Computed values

Crystal  Symmetry  System  Method  Remark  d_min(O–X) in bulk, X = any neighboring atom, charge state 0 [angstrom]  Löwdin atomic charge on O in the bulk (q = 0) [e]  Bulk defect relaxation volume (q = 0) [Å³]
C  Fd-3m, cubic  O substituting for C at the Lomer dislocation, Burgers vector 1/2⟨110⟩, line along ⟨110⟩, glide plane (001), core structure: 5/7 ring, one defect per 10.1 Å of line  r²SCAN  the crystal between the cell's cores is strongly sheared  1.42  -0.28  4.3